Simulation summary

HSE06 run on zinc-blende GaAs [F-43m], B on Ga's site next to Ga on As's site, charge -1, spin 1/2, about Cs symmetry, nucleus: As with 4 Ga at 2.45 to 2.46 Å, 4.1 Å from the atom with the most spin, mean of 2 alike (remark: rough, as it's sensitive to the k-mesh) finished: quadrupole coupling eQVzz/h of ⁷⁵As = -15.2 MHz, field-gradient asymmetry η = 0.61